{"compound": "cubic SrTiO3", "system": "gadolinium replacing titanium (Gd_Ti)", "method": "DD-RSH-CAM", "remark": "this method missed its lab check; 4f levels left out", "ε(−/+) − Ev [eV]": 1.19, "Ec − ε(−/+) [eV]": 3.08}
{"compound": "rutile GeO2 (P42/mnm) doped with Hf on 6.25% of the Ge sites (2.2×10²¹ cm⁻³)", "system": "periodic array of neutral dopants, at the undoped r2SCAN lattice, site symmetry mmm", "method": "r2SCAN meta-GGA", "remark": "not checked against measurements", "average Hf nearest-neighbor distance [Å]": 2.014, "min. NN distance of Hf [Å]": 2.010, "maximum Hf–ligand bond length [Å]": 2.022, "magnitude of the Hf off-centring from the lattice site [Å]": 0.00, "mean nearest-neighbour distance at the substitution site in the pristine host [Å]": 1.888}
{"compound": "vacuum-separated Hf0.5Zr0.5O2 (011) slab containing 8 cation layers and constructed from the monoclinic structure (space group P21/c)", "system": "Hf/Zr on alternate atomic planes, both surfaces substituted, each with 1 × (3 O → 2 N) per 38 Å² cell", "method": "r²SCAN+rVV10", "remark": "not checked against measurements", "cation sublattice layer spacing L1–L2 (L1 at the face with the higher vacuum level E_vac) [Å]": 1.375, "cation sublattice layer spacing L2–L3 (L1 at the face with the higher vacuum level E_vac) [Å]": 2.134, "cation sublattice layer spacing L3–L4 (L1 at the face with the higher vacuum level E_vac) [Å]": 1.536, "cation sublattice layer spacing L4–L5 (L1 at the face with the higher vacuum level E_vac) [Å]": 2.154, "cation sublattice layer spacing L5–L6 (L1 at the face with the higher vacuum level E_vac) [Å]": 1.539, "cation sublattice layer spacing L6–L7 (L1 at the face with the higher vacuum level E_vac) [Å]": 2.127}
{"compound": "RhCl(CO)2(ads) → RhCl(CO)(ads) + CO(ads) on H-covered Rh(211), initial H coverage 11.2 atoms nm⁻²", "system": "1.07 nm² of surface per periodic cell", "method": "harmonic transition-state theory on rev-vdW-DF2", "remark": "this method missed its lab check on clean surfaces' barriers; the barrier may be too high, as the path starts above the reactants' lowest state; may be too fast, as any rise to the separated fragments isn't counted", "log10(k1/s⁻¹), forward step, T = 200 °C": 9.6, "log10(k1/s⁻¹), forward step, T = 300 °C": 10.1, "log10(k1/s⁻¹), forward step, T = 400 °C": 10.5}
{"compound": "4H-SiC", "space_group": "P63mc, hexagonal", "system": "nitrogen–vacancy complex (N_C–V_C), C(h) and C(k) sites, total magnetization 1 μ_B (q = 0) and 0 μ_B (q = -1)", "method": "r2SCAN meta-GGA", "remark": "such values missed their lab check", "E(q = 0, Req of q = -1) − E(q = 0, Req of q = 0) [eV]": 0.45, "Huang–Rhys S of the final charge state 0 after a vertical transition at the geometry of charge state -1": 8.8, "effective vibrational quantum ħΩ at charge 0 along the generalized coordinate Q between charge states 0 and -1 [meV]": 45, "E(q = -1, Req of q = 0) − E(q = -1, Req of q = -1) [eV]": 0.50, "Huang–Rhys S of the final charge state -1 after a vertical transition at the geometry of charge state 0": 8.8, "effective vibrational quantum ħΩ at charge -1 along the generalized coordinate Q between charge states 0 and -1 [meV]": 51}
{"compound": "ordered Mg0.5Zn0.5Se", "space_group": "P-4m2, tetragonal", "system": "cadmium replacing zinc (Cd_Zn), atomically ordered alloy, each species in equilibrium with its pure elemental phase", "method": "r²SCAN+rVV10 with HSE06 band edges", "remark": "not checked against measurements", "defect formation enthalpy with the Fermi energy at midgap [eV]": 0.17, "favored charge state for the Fermi level at the gap center [e]": 0.00}
{"compound": "reaction SiH3CH3* → CH3* + SiH3* on Si-terminated CoSi2(111) precovered with 3.6 CO per nm²", "system": "1.12 nm² of surface per periodic cell", "method": "r²SCAN+rVV10//rev-vdW-DF2", "remark": "the same calculation in rev-vdW-DF2 missed its lab check on clean surfaces' barriers", "forward barrier Ea,fwd, referenced to the adsorbed reactant [eV]": 1.62, "reverse Ea relative to isolated adsorbed products [eV]": 2.29, "TS energy vs. gas-phase reactant [eV]": 1.27, "transition-state destabilization relative to the clean surface, both energies referenced to the gas (positive = less stable) [eV]": -0.11}
{"compound": "clean mixed-dimer InP(001)-2×4", "system": "reaction NH3(g) → NH2* + H* (dissociative adsorption; NH2 goes to the In atom and H to the P atom) at the two atoms of one dimer (bare In and bare P), calculated in a cell of 2.77 square nanometers", "method": "r²SCAN+rVV10", "remark": "its k-points omit Γ, so the gap may be too wide", "highest occupied orbital energy E_HOMO of the unreacted slab (vacuum level at zero) [eV]": -4.67, "energy of the slab's lowest unoccupied state relative to the vacuum level before reaction [eV]": -3.30}